DFT results

According to PBEsol, Bi2S2Se (Immm) has a v_t (polycrystal) of 1.434 km s⁻¹ and a θ_D from elastic constants of 155.5 K.
According to PBEsol, CuAuK2Se2 (C2/m) has a v_t (polycrystal) of 1.230 km s⁻¹ and a θ_D from elastic constants of 131.1 K.
At the PBEsol level, PdAgO2 (Pmmm) shows a v_t (polycrystal) of 1.683 km s⁻¹ and a θ_D from elastic constants of 239.8 K.
At the GFN1-xTB (tight binding) level, AlGa2InSbP3 (Pm) shows a v_t (polycrystal) of 2.623 km s⁻¹ and a θ_D from elastic constants of 303.6 K.
According to PBEsol, Pb4Sr2Te5S (C2/m) has a v_t (polycrystal) of 1.802 km s⁻¹ and a θ_D from elastic constants of 186.3 K.
According to EAM (force field), Co9TiTa2 (P-3m1) has a v_t (polycrystal) of 2.627 km s⁻¹ and a θ_D from elastic constants of 378.5 K.
According to HSEsol, AlGaB3N5 (R3m) has a v_t (polycrystal) of 6.459 km s⁻¹ and a θ_D from elastic constants of 1082 K.
According to PET-OMat-S (machine-learned potential), InAlGa4Ni6 (I4/mmm) has a v_t (polycrystal) of 2.384 km s⁻¹ and a θ_D from elastic constants of 340.7 K.